First-principles data

## hexagonal 2H-MoSe2 (P63/mmc) with Se sites 2.08% occupied by Sb (6.7×10²⁰ dopants/cm³), periodically doped bulk layered solid, neutral dopants, cell held at the pristine r2SCAN+rVV10 size and shape, no spin-orbit interaction
LAK on r²SCAN+rVV10 geometries results
remark: not checked against measurements
energy of the conduction valley at 0.25 along K→H above the CBM, undoped host: 0.172 eV
Δ(E_valley − E_CBM) on doping for the conduction valley at fraction 0.25 from K toward H: 0.020 eV
depth of the valence valley at K below the valence band edge in the undoped host: 0.315 eV
change on doping in the depth of the valence valley at K below the valence band edge: -0.092 eV

## 2H-MoSe2 (P63/mmc) with Ti on 4.17% of the Mo sites (6.7×10²⁰ cm⁻³), bulk layered crystal, periodic array of neutral dopants, at the undoped r2SCAN+rVV10 lattice, no spin-orbit coupling
HSE06 on r²SCAN+rVV10 geometries results
remark: not checked against measurements; its carriers are neither clearly free nor bound
energy of the conduction valley at 0.25 along K→H above the CBM, undoped host: 0.170 eV
Δ(E_valley − E_CBM) on doping for the conduction valley at fraction 0.25 from K toward H: 0.002 eV
depth of the valence valley at K below the valence band edge in the undoped host: 0.272 eV

## 2H-MoSe2 (P63/mmc) with C on 2.08% of the Se sites (6.7×10²⁰ cm⁻³), bulk layered crystal, periodic array of neutral dopants, at the undoped r2SCAN+rVV10 lattice, no spin-orbit coupling
r²SCAN on r²SCAN+rVV10 geometries results
remark: not checked against measurements
energy of the conduction valley at 0.25 along K→H above the CBM, undoped host: 0.179 eV
Δ(E_valley − E_CBM) on doping for the conduction valley at fraction 0.25 from K toward H: -0.024 eV
depth of the valence valley at K below the valence band edge in the undoped host: 0.322 eV
change on doping in the depth of the valence valley at K below the valence band edge: -0.145 eV

## hexagonal 2H-WS2 (P63/mmc) with W sites 4.17% occupied by Ru (7.7×10²⁰ dopants/cm³), bulk van der Waals crystal, ordered neutral dopants, lattice fixed at undoped-host r2SCAN+rVV10 values, mm2 (C2v) site, without spin-orbit coupling
r²SCAN on r²SCAN+rVV10 geometries results
remark: not checked against measurements; another form is close in energy, and other methods may prefer it
energy of the conduction valley at 0.25 along K→H above the CBM, undoped host: 0.169 eV
Δ(E_valley − E_CBM) on doping for the conduction valley at fraction 0.25 from K toward H: -0.048 eV